DFT results

crystal & functional & formation energy per atom [eV per atom] \\
\hline
kamiokite (Fe$_{2}$Mo$_{3}$O$_{8}$) & vdW-DF2 & -1.94 \\